Calculated properties

According to r2SCAN+rVV10, C4H2N5NaO in P21/c, No. 14 has a density-of-states mass md* for holes of 20 mₑ, a NV (300 K) of 2.2e+21 cm⁻³ and a splitting of the top two valence bands of 0.00 eV.

At the r2SCAN+rVV10 level, C20H16MnN6O10 in P-1, No. 2 shows a single-crystal elastic constant C24 of 12.3 GPa, a single-crystal elastic constant C25 of -0.9 GPa, a single-crystal elastic constant C26 of -11.0 GPa, a single-crystal elastic constant C34 of 4.1 GPa, a single-crystal elastic constant C35 of -8.2 GPa and a single-crystal elastic constant C36 of -0.8 GPa.

According to DFT (r2SCAN), Tm2Au2In in P4/mbm, No. 127 (remark: 4f levels left out) has a calculated band gap with SOC of 0.00 eV.

According to DFT (r2SCAN), CrCoP in P-62m, No. 189 has a volume per atom of 11.5 Å³/atom.